According to vdW-DF2, ZnEt2 adsorbed on Mo(110), with half a layer of O in threefold hollows (2×1) (coverage 0.89 per nm², reacted: split into ZnC2H5 (on Mo) and C2H5 (on Mo), 1 Zn-C bond opened) (remark: not checked against measurements; other products may be lower) has a reactive adsorption energy from the gas (negative if exothermic) of -1.03 eV.